When TaF5 adsorbed on bare α-Al2O3(0001) (coverage 0.73 per nm², intact) is calculated with r²SCAN+rVV10 (remark: not checked against measurements; counts from the monomer, though the vapour can be largely dimers), the E_ads (negative for stable adsorption) is -4.62 eV. When Ru(EtCp)2 adsorbed on fluorinated monoclinic HfO2(-111), with 18.3 F per nm² (coverage 0.76 per nm², intact) is calculated with HSE06-D3//r²SCAN+rVV10 (remark: not checked against measurements; the surface is metastable, as it has a lower form; a bond of the surface opens), the E_ads (negative for stable adsorption) is -0.89 eV. We ran RPBE-D3//r²SCAN+rVV10 on NH3 adsorbed on α-cristobalite SiO2(101) with 4.9 single silanols per nm² (coverage 0.61 per nm², intact) (remark: the same calculation in r2SCAN+rVV10 missed its lab check) and found that its E_ads (negative for stable adsorption) is -0.67 eV. When SiMe2Cl2 adsorbed on Si(100)-(2×1), with one H on each dimer atom (coverage 0.85 per nm², intact) is calculated with HSE06-D3//r²SCAN+rVV10 (remark: not checked against measurements), the E_ads (negative for stable adsorption) is -0.46 eV. We ran RPBE-D3//r²SCAN+rVV10 on N2H4 adsorbed on β-Si3N4(0001) with 6.0 NH2 and 6.0 NH per nm² (coverage 0.67 per nm², intact) (remark: not checked against measurements) and found that its E_ads (negative for stable adsorption) is -0.42 eV. When N2_ads on ruthenium (10-11) is calculated with RPBE//rev-vdW-DF2 (remark: the same calculation in rev-vdW-DF2 missed its lab check), the adsorption energy (negative values indicate binding) is -0.08 eV and the formation energy relative to NH3(g) and H2(g) is 1.52 eV. We ran r²SCAN+rVV10//rev-vdW-DF2 on chd adsorbed on Ir(111) (chd: 1,3-cyclohexadiene) (remark: the same calculation in rev-vdW-DF2 missed its lab check) and found that its adsorption energy (negative values indicate binding) is -2.96 eV and its formation energy relative to CH4(g) and H2(g) is 4.43 eV. When iPrOH adsorbed on hydroxylated anatase TiO2(001), with 4.7 terminal OH per nm² (coverage 0.78 per nm², intact) is calculated with rev-vdW-DF2//r²SCAN+rVV10 (remark: not checked against measurements; the real surface's reconstruction is left out), the E_ads (negative for stable adsorption) is -0.76 eV. When CO2 adsorption on TiN(111) carrying a complete O overlayer in the positions of the next N plane (coverage 1.08 per nm², intact) is calculated with r²SCAN+rVV10 (remark: not checked against measurements; an idealized termination), the E_ads (negative for stable adsorption) is -0.21 eV. We ran RPBE//rev-vdW-DF2 on adsorbed AlH2(acac) on the molybdenum (110) surface (acac: acetylacetonate) (remark: the same calculation in rev-vdW-DF2 missed its lab check; some starts fell apart, so it may be short-lived) and found that its adsorption energy (negative values indicate binding) is -1.44 eV and its E_f (vs. Al(s), CH4(g), H2O(g), H2(g)) is 3.74 eV. We ran r²SCAN+rVV10 on SiMe3F adsorbed on bare CoSi2(111), ending in a Si-Co-Si trilayer (coverage 0.91 per nm², intact) (remark: not checked against measurements) and found that its E_ads (negative for stable adsorption) is -0.37 eV. We ran rev-vdW-DF2 on Co(acac)2 adsorbed on Al/Co-terminated CoAl(110) precovered with 4.4 C2H5 per nm² (1.6 nm² cell, acac: acetylacetonate) (remark: this method missed its lab check on clean surfaces) and found that its adsorption energy (negative values indicate binding) is -0.92 eV. We ran optB88-vdW//rev-vdW-DF2 on Si3H8 adsorbed on the Si-terminated C54-TiSi2(111) surface precovered with 8.8 Si atoms/nm² (1.36 nm² cell) (remark: the same calculation in rev-vdW-DF2 missed its lab check on clean surfaces) and found that its adsorption energy (negative values indicate binding) is -0.62 eV. We ran HSE06-D3//r²SCAN+rVV10 on HNMe2 adsorbed on Ge(100)-(2×1), with one Cl on each dimer atom (coverage 0.78 per nm², intact) (remark: not checked against measurements) and found that its E_ads (negative for stable adsorption) is -0.51 eV.